| crystal | case | method | remark | harmonic wavenumber of the band's lowest mode [cm-1] | harmonic wavenumber of the band's highest mode [cm-1] |
|---|---|---|---|---|---|
| α-cristobalite SiO$_{2}$(101) with a single-silanol density of 4.9 nm⁻² | band of the rock of CH3 bonded to N (mixed with the antisymmetric deformation of CH3 bonded to N; the highest in wavenumber of 3 such; 3 modes per cell) at the reacting site after the step Zn-O-H* + Hf(NMe2)4 → Zn-O-Hf(NMe2)3* + HNMe2 (earlier: ZnMe2 binds at O-H and loses Me as CH4, then H2O replaces the grafted group's Me with OH, releasing CH4), cell area 1.6 nm² | r²SCAN+rVV10 | such values missed their lab check in r2SCAN+rVV10; the product may have lower forms | 1255 | 1282 |